DFT results

At the DFT-HSE06 level, Ga hopping between interstitial positions in InP (path: the lowest for long-range travel, charge +1) (remark: the same calculation in r2SCAN missed its lab check) shows an activation volume for migration (positive when the barrier increases with pressure) of 2.6 Å3, a biaxial strain sensitivity of the activation energy for migration, (001) plane, tension positive of -10 meV/%, a minimum strain derivative of the migration barrier over orientations, uniaxial stress along [110] (tensile strain positive) of -40 meV/% and a (∂E_m/∂ε)_max over orientations, uniaxial stress along [110], tension positive of 30 meV/%.